Q: What does rev-vdW-DF2 on r²SCAN+rVV10 geometries give for one V atom on substrate-free monolayer 1H-MoS2 with a Mo-centred vacancy complex that includes all six S neighbours, three from each face (remark: the same calculation in r2SCAN+rVV10 missed its lab check; the empty opening is metastable; a lower state that displaces an atom of the sheet isn't counted)?
A: The adsorption energy at the most stable site, relative to the isolated atom (positive = bound) is 6.46 eV and the most favourable site energy, adatom on the perfect sheet taken as zero is -3.80 eV.

Task: estimate the r²SCAN+rVV10 result for tetragonal (P42/nmc) ZrO2 with Sc on 6.25% of the cation sites and Mo on 3.12% of the cation sites (stress-free, one quasi-random Zr29Sc2MoO64 cell).
Answer: ECN(O) 3.2 and average length of bonds to O 2.132 angstrom

Task: estimate the HSE06 (relaxed in HSE06) result for O-site vacancy in 1:2 In:Ga amorphous oxide (cation atomic ratio) (remark: a learned potential made the glass; not checked against measurements; the RPA puts such levels lower in energy; some of its traps are shallow in r2SCAN, and may ionise in a larger cell).
Answer: spread (1σ) of the +2/0 defect transition level over sites 0.48 eV, SD of the (+2/0) CTL over sites, with any downhill hop taken in both charge states 0.40 eV and site-to-site standard deviation of the ε(+2/0) charge-transition level, both charge states at the same site 0.41 eV

Q: What does HSE06-D3(BJ)//r²SCAN+rVV10 with a CCSD(T) cluster correction give for the reaction GeH3C4H9(g) → GeH2C4H9* + H* (dissociative adsorption) at two bonded surface atoms (bare Si and bare Si) on otherwise H-passivated Si(110) surface (1.25 nm² cell) (remark: r2SCAN+rVV10 missed its lab check on barriers)?
A: The activation energy with respect to the adsorbed reactant is 0.71 eV, the apparent barrier referenced to separated reactants is 0.06 eV and the effective energy barrier (largest climb from any state to any later state on the path) is 0.71 eV.

Q: What does PBE0-D3(BJ)//ωB97X-D3(BJ) give for the formation of Cu(NH2)2Cl from CuCl and N2H4 by gas-phase oxidative addition (remark: the same calculation in ωB97M-V missed its lab check on transition metals' reaction enthalpies; spin-contaminated)?
A: The ΔH_rxn at 298 K is -27.6 kJ/mol.

Task: estimate the RPBE//r²SCAN+rVV10 result for the reaction Sc(py)* + 3 F* → Sc vacancy + ScF3(py)(g) (py = pyridine) at a top Sc atom (originally bonded to 5 F) on ScF3(100) at its fivefold site (1.62 nm² cell) (remark: not checked against measurements; the vacancy's form may be peculiar to r2SCAN+rVV10).
Answer: desorption energy of the etching product 4.32 eV

Q: What does r²SCAN with half a core hole give for an O atom (neighbours Ga at 1.89 Å (which has 5 O), Zn at 2.11 Å (4 O), In at 2.18 Å (6 O), In at 2.20 Å (6 O)) in amorphous InGaZnO4 (defect-free, quenched sample 4, 1 eV broadening, energy scale calibrated to ZnO's measured peak) (remark: not checked against measurements; a learned potential made the glass)?
A: The σ_peak (O K-edge absorption, 1st of 3 peaks) is 0.95 Mb, the O K-edge absorption cross section at the 2nd of 3 peaks is 0.92 Mb and the photoabsorption cross-section σ at the 3rd of 3 O K-edge peaks is 0.94 Mb.

Q: What does r²SCAN-D4//ωB97X-D3(BJ) give for the gas-phase dissociative ionization e⁻ + Ni(MeCp) → Ni + MeCp⁺ + 2 e⁻ (remark: not checked against measurements; an electronic state is unsure; a ground state's spin is unsure)?
A: The thermodynamic threshold (T = 0 K) is 10.46 eV.

Q: What does transition-state theory on rev-vdW-DF2//r²SCAN+rVV10 give for the reaction O-H* + HfCl4 → O-HfCl3* + HCl at a full inhibitor layer of trimethoxy(propyl)silane (bound by Si(nPr)(OMe)3 + H* → SiC5H13O2* + CH4O; 2.5 per nm²) on amorphous HfO2 with 6.7×10¹⁴ OH/cm² (1.19 nm² cell, gas at 10 Pa) (remark: not checked against measurements; from a constrained structure, not a true saddle; one patch of a glass that a learned potential made; the true top may be higher; with estimated vibrations)?
A: The log k (base 10, k in s⁻¹) for the surface reaction from the adsorbed state at 250 °C is -2.8.

Q: What does harmonic transition-state theory on optB88-vdW//rev-vdW-DF2 give for the reaction H2* → 2 H* on Si-terminated tetragonal MoSi2(112) precovered with 16.9 Si per nm² (1.24 nm² cell) (remark: the same calculation in rev-vdW-DF2 missed its lab check on clean surfaces' barriers; the surface itself rearranges; the layer rearranges into a lower form than its reference; the layer has a lower arrangement that the search missed; counts from the reactant's rearranged layer)?
A: The log10 of the forward rate constant in s⁻¹ at 200 °C is 3.1, the log10 of the forward rate constant in s⁻¹ at 300 °C is 4.3, the log10 of the forward rate constant in s⁻¹ at 400 °C is 5.2 and the log10 k_b (s⁻¹ per site, unit coverages) at 300 °C is -5.1.

Task: estimate the transition-state theory on optB88-vdW//r²SCAN+rVV10 result for the reaction O-H* + WCl5 → O-WCl4* + HCl on amorphous SiO2 with 4.1×10¹⁴ OH/cm² (1.45 nm² cell, gas at 10 Pa) (remark: r2SCAN+rVV10 missed its lab check on sticking probabilities; a lower path may exist; one patch of a glass that a learned potential made; the saddle may be that of another motion; the slab has a lower form).
Answer: Arrhenius activation energy of the reaction from the adsorbed state at 250 °C 0.57 eV, log k (base 10, k in s⁻¹) for the surface reaction from the adsorbed state at 250 °C 8.2, base-10 logarithm of the reverse rate coefficient in s⁻¹ at 250 °C 11.9 and log10 of the reaction probability per impingement at T = 250 °C -0.1

Task: estimate the HSE06-D3(BJ)//r²SCAN+rVV10 result for the etch step (*N)2SiF2 + HF(g) + HF(g) → (*N)SiF3 + *NH + HF(g) (HF breaking the Si-N back bond, with a second HF as the proton's relay; once the site has reacted with 1 HF) on amorphous Si3N4 surface terminated with 4.3 NH2 and 4.3 NH per nm² (at the Si that starts bonded to F at 1.59, F at 1.61, N at 1.73 and N at 1.75 Å, whose 1.73 Å bond breaks, 1.16 nm² cell) (remark: its edge-sharing tetrahedra may be unusually reactive; one patch of a glass that a learned potential made; one site of one small amorphous model; the surface is metastable, as it has a lower form).
Answer: calculated electronic gap of the thin product slab (surface states included, no gas-phase products present) 4.72 eV, vacuum-aligned highest occupied level of the product slab, free of gaseous products -5.57 eV and lowest unoccupied energy level of the slab relative to vacuum after the reaction step and removal of any gaseous product -0.85 eV

Q: What does binary-encounter-Bethe (BEB) theory on Hartree-Fock orbitals with an ωB97M-V threshold give for gaseous SnH(CF3) (name: hydrido(trifluoromethyl)tin) (remark: not checked against measurements)?
A: The electron-impact TICS at 70 eV is 8.11 Å², the electron-impact TICS at 100 eV is 8.20 Å², the electron-impact TICS at 200 eV is 6.97 Å², the electron-impact TICS at 500 eV is 4.37 Å² and the electron-impact TICS at 1000 eV is 2.73 Å².

Task: estimate the transition-state theory on rev-vdW-DF2//r²SCAN+rVV10 result for trimethylaluminium adsorbed on TiN(111) covered by a complete O layer continuing the N sublattice, with H on one third of the O atoms (0.93 nm² cell) (remark: not checked against measurements).
Answer: Arrhenius desorption activation energy of the intact molecule at 250 °C 1.36 eV, log10[k_des,mol (s⁻¹)] at 150 °C 3.1, log10[k_des,mol (s⁻¹)] at 250 °C 6.2, log10[k_des,mol (s⁻¹)] at 350 °C 8.3 and log10[k_des,mol (s⁻¹)] at 450 °C 9.8

Q: What does rev-vdW-DF2 give for chain-C6(ad) → 2 CCC(ad) on ruthenium (0001) (chain-C6: a chain of bare carbon atoms) (remark: not checked against measurements)?
A: The surface reaction energy ΔE, each adsorbate in its own cell is -0.41 eV.

Q: What does PBEsol ΔSCF on HSE06 geometries give for a Si atom (bonded to 4 N at 1.71 to 1.84 Å; 3.1 Å from the defect's centre; 6.9 Å into the amorphous Si3N4 from the interface) at an N vacancy (charge -2; spin moment 1 μB; 4.6 Å into the amorphous Si3N4 from the interface) in a stack of SiO2-covered Si3N4 (remark: atoms' shifts narrowly missed their lab check; one small model of the interface; atoms move off their sites; the frozen core made Si's shifts 12% too large in test molecules)?
A: The ΔE_B^initial(Si 2p) vs. the same atom without the defect is -1.18 eV and the final-state contribution to the Si 2p core-level shift relative to the same atom without the defect is -0.07 eV.

Task: estimate the scalar-relativistic LDA result for an isolated neutral H–Ta atom pair (lowest electronic state found, relative to the separate atoms) (remark: not checked against measurements).
Answer: energy relative to the separated atoms at R = 0.3 Å 492.6 eV, energy relative to the separated atoms at R = 0.35 Å 337.1 eV and energy relative to the separated atoms at R = 0.4 Å 239.0 eV

Task: estimate the ωB97M-V//ωB97X-D3(BJ) result for SiBr2⁻(g) → SiBr⁻(g) + Br(g) (remark: not checked against measurements).
Answer: dissociation energy at 0 K 3.81 eV

Task: estimate the r²SCAN-D4//ωB97X-D3(BJ) result for the gas-phase ion-pair formation e⁻ + Hf(NMe2)2(OH) → Hf(NMe2)2⁺ + OH⁻ + e⁻ (remark: not checked against measurements).
Answer: thermodynamic threshold (T = 0 K) 9.55 eV

Task: estimate the DFT-HSE06 result for the Si3≡Si• center with its central Si replaced by P near the interface between HfO2 and Si(001) (0.6 Å into the Si from interface 1, the upper (001) face of Si against HfO2) (remark: one site in one model).
Answer: net magnetic moment (spin only) in charge state 0 0.00 μ_B, shortest interatomic distance from the P atom to a bonded neighbour, Si, charge state 0 2.289 angstrom and intrinsic atomic orbital charge, P atom, q = 0 -0.29 e

Q: What does DFT-r2SCAN give for iridium at a substitutional copper site at the extrinsic stacking fault on the (111) plane in Cu (#225) (remark: this method missed its lab check)?
A: The change in fault energy per 1% of sites, estimated for a dilute random solid solution is 2.2 mJ/m².

Q: What does a collision-limit estimate on ωB97M(2)//PBE0-D3(BJ) give for the gas-phase reaction [Al(vinyl)Cl2]2 → 2 Al(vinyl)Cl2 (remark: not checked against measurements)?
A: The log10 of the upper limit to the high-pressure-limit rate constant (s⁻¹) at 200 °C is 6.4, the log10 of the upper limit to the high-pressure-limit rate constant (s⁻¹) at 300 °C is 8.7 and the log10 of the upper limit to the high-pressure-limit rate constant (s⁻¹) at 400 °C is 10.3.

Q: What does r²SCAN + dilute-defect thermodynamics with r²SCAN vibrations give for an aluminum vacancy in Al4Ca (#139) (site of multiplicity 4 and symmetry 4mm) (remark: this method missed its lab check on diffusion in compounds)?
A: The lg c_d at thermal equilibrium, 400 °C, stoichiometric material, c_d per lattice site is -5.9, the base-10 logarithm of the equilibrium number of defects per lattice site at 400 °C in off-stoichiometric material with 0.2 at.% excess aluminum is -6.8 and the base-10 logarithm of the equilibrium number of defects per lattice site at 400 °C in off-stoichiometric material with 0.2 at.% excess calcium is -2.7.

Q: What does ωB97M-V without VV10//ωB97X-D3(BJ) give for gaseous V(OH)2 (name: dihydroxovanadium)?
A: The permanent dipole moment (PDM) is 0.04 D.